First-principles data

| Formula | System | Functional | Remark | Result |
|---|---|---|---|---|
| amorphous Si3N4 bearing NH2 and NH, reconstructed and then loaded with 5.2 HF per square nanometre | recoil ejection of SiF(NH2)2 from the surface, single trajectory, recoil energy 11.61 eV, whole SiF(NH2)2 group kicked along the outward surface normal, 1 Si–N bond to the surface, group's Si atom 1.87 Å below the topmost atom, 1.16 nm² cell, 0 K | r2SCAN molecular dynamics | a learned potential made the glass | ΔPE at 10.3 fs 1.29 eV; ΔPE at 20.78 fs 2.80 eV; ΔPE at 32.55 fs 4.35 eV; ΔPE at 47.55 fs 6.06 eV; ΔPE at 65.55 fs 7.05 eV; ΔPE at 91.05 fs 8.31 eV |
| a-InGaO (In:Ga = 1:2) | O atom (neighbours Ga at 1.84 Å (which has 5 O), Ga at 1.90 Å (5 O), In at 2.12 Å (6 O)), defect-free, melt-quenched sample 4, broadened by 1 eV, energy scale aligned to the experimental peak of ZnO | LAK with a full core hole on r2SCAN geometries | not checked against measurements; a learned potential made the glass | O K-edge σ_abs at peak 1 of 2 0.93 Mb; oxygen K-edge photoabsorption cross section at peak 2 of 2 0.79 Mb |